Formula  System  Functional  Remark  Result
TiCl4 on F-passivated α-Al2O3(1-102) with 8.2 terminal and 8.2 bridging F per nm²  coverage 0.82 per nm², intact  r2SCAN+rVV10  the surface is metastable, as it has a lower form; at best metastable, as a reacted form is lower in r2SCAN+rVV10; a bond of the surface opens  shortest bond from adsorbate Cl to surface Al 2.17 Å; shortest bond from adsorbate Ti to surface F 2.05 Å; largest change in Ti-Cl bond length on adsorption 0.356 Å
AlH(CH3)2Cl(ads) on Al3Ta(110) with Al termination  -  rev-vdW-DF2  -  shortest bond from adsorbate Cl to surface Al 2.42 Å; shortest bond from adsorbate H to surface Al 1.73 Å; Al-C bond length within the adsorbate 1.96 Å; Al-Cl bond length within the adsorbate 2.31 Å; Al-H bond length within the adsorbate 1.71 Å
atomic Cl adsorbed on bare Al(111)  coverage 0.91 per nm²  vdW-DF2  -  shortest bond from adsorbate Cl to surface Al 2.20 Å